{"compound": "ordered Hg₀.₅Zn₀.₅Te", "space_group": "R3m", "system": "+3.6% (112̄0) biaxial strain", "method": "Stillinger-Weber (force field)", "energy relative to the unstrained cell [meV/atom]": 17.59, "mean in-plane stress, positive in tension [GPa]": 2.422}
{"compound": "TaW", "space_group": "Cmmm", "method": "EAM (force field)", "volume [Å³ per atom]": 16.8}
{"compound": "Ga₄AlBSb₆", "space_group": "Cm", "method": "DFT-PBEsol", "formation energy [eV per atom]": 0.04}
{"compound": "TaCr5N6", "space_group": "P-6m2", "system": "-3% biaxial strain in the (0001) plane", "method": "DFT (r2SCAN)", "density of states within about 0.4 eV of the Fermi level [states/eV per atom]": 0.584}
{"compound": "Ni", "space_group": "Fm-3m", "experiment": "shear modulus 77 GPa (approximate), Young's modulus 207 GPa, C11 247 GPa (fcc, 300 K)", "method": "DFT-PBEsol", "density of states within about 0.2 eV of the Fermi level [states/eV per atom]": 1.627, "mean Fermi velocity [10⁵ m/s]": 2.924, "spin polarisation near the Fermi level [%]": -79.27, "shear modulus (Hill average) [GPa]": 111.4, "Young's modulus (Hill average) [GPa]": 288.4, "elastic constant C11 [GPa]": 324.8}
{"compound": "GeSiN₂O", "space_group": "Cc", "method": "PET-OMAD-S (machine-learned potential)", "volume [Å³ per atom]": 12.9}
{"compound": "LiPdGa₂", "space_group": "Fm3̄m", "method": "DFT (r2SCAN)", "lowest optical phonon at the zone centre (negative if imaginary) [cm⁻¹]": 143.4}
{"compound": "ordered W₀.₅Mo₀.₅S₂", "space_group": "R3m", "system": "+2% [112̄0] uniaxial strain", "method": "vdW-DF-C09", "hole mass (harmonic mean over directions) [m_e]": 0.592}
{"compound": "ZrTi₄V₂N₇", "space_group": "R3m", "method": "DFT-PBE", "calculated band gap [eV]": 0.00}
{"compound": "VO₂", "space_group": "I4₁/amd", "method": "MS2", "magnetic moment [μB per atom]": 0.33}
{"compound": "InP", "experiment": "band gap 1.3 eV (sphalerite)", "method": "HSE06@PBE", "calculated smallest direct gap [eV]": 1.077}
{"compound": "YSb₃Te₆", "space_group": "R3m", "method": "DFT (LDA)", "remark": "doubtful: the gap is so narrow that the bands may be inverted", "hole mass (harmonic mean over directions) [m_e]": 0.141}
{"compound": "ordered GaTe₀.₅Se₀.₅", "space_group": "P6₃mc", "system": "+3% (0001) biaxial strain", "method": "PBE+D3(BJ)", "strain normal to the (0001) plane [%]": -1.856}
{"compound": "Y₂ScAlO₆", "space_group": "P6̄m2", "system": "biaxially strained by +1% in the (0001) plane, cell otherwise fixed", "method": "DFT (LDA)", "energy relative to the unstrained cell [meV/atom]": 3.149, "mean in-plane stress, positive in tension [GPa]": 4.041}
{"compound": "MgGeN₂", "space_group": "R3m", "system": "+0.75% (0001) biaxial strain", "method": "DFT-PBEsol", "lowest optical phonon at the zone centre (negative if imaginary) [cm⁻¹]": 153.3}
{"compound": "CoNiO₂", "space_group": "P2/m", "system": "+1.6% (100) biaxial strain", "method": "DFT-PBE", "volume [Å³ per atom]": 9.5}